Simulation summary

r2SCAN on HSE06 geometries run on 4H-SiC (P63mc), Cd on Si's site, 4H polytype, charge +1, spin 3/2, on the hexagonal site of Si, about C3v symmetry, nucleus: C with 3 Si at 1.86 Å and 1 Cd at 2.18 Å, with the most spin, mean of 4 alike finished: net spin on the atom (in its Voronoi cell) = 0.431 electrons
r2SCAN on HSE06 geometries run on monoclinic HfO2 (P21/c), Al on Hf's site next to Ta on Hf's site, charge +1, spin 1/2, about C1 symmetry, nucleus: Hf with 7 O at 2.03 to 2.28 Å, 2.28 Å from the atom with the most spin (remark: a lower, rearranged state exists) finished: net spin on the atom (in its Voronoi cell) = -0.012 electrons